Calculated properties

Crystal	Case	Functional	Remark	Result
elementary step NH$_3$* → NH$_2$* + H* on Ru(0001) precovered with 1.3 cyclopentadienyl groups per nm²	supercell area of 1.59 nm²	optB88-vdW//rev-vdW-DF2	the same calculation in rev-vdW-DF2 missed its lab check on clean surfaces' barriers	activation barrier from the adsorbed reactant 1.21 eV; reverse activation barrier from the separately adsorbed products 1.44 eV
dissociation step H$_2$(a) → 2 H(a) over Mo(110) with an adlayer of 1.8 CH$_2$CHCH$_2$ per nm²	supercell area of 1.12 nm²	rev-vdW-DF2	this method missed its lab check on clean surfaces' barriers	activation barrier from the adsorbed reactant 0.04 eV; reverse activation barrier from the separately adsorbed products 1.14 eV; energy of the transition state relative to the gas-phase reactant -0.35 eV; energy of the transition state less that on the clean surface, both relative to the gas -0.02 eV
reaction Ir(C2H4)2(acac)* → Ir(C2H4)(acac)* + C2H4* on Ir(111)	acac: acetylacetonate	rev-vdW-DF2	this method missed its lab check; it probably has a faster way to split; DFT didn't follow the whole path	activation barrier from the adsorbed reactant 0.41 eV; energy of the transition state relative to the gas-phase reactant -2.07 eV
reaction Rh(acac)(cod)* → Rh(cod)* + acac* on Rh(211)	acac: acetylacetonate, cod: 1,5-cyclooctadiene	RPBE//rev-vdW-DF2	DFT didn't follow the whole path	activation barrier from the adsorbed reactant 0.17 eV; energy of the transition state relative to the gas-phase reactant 0.27 eV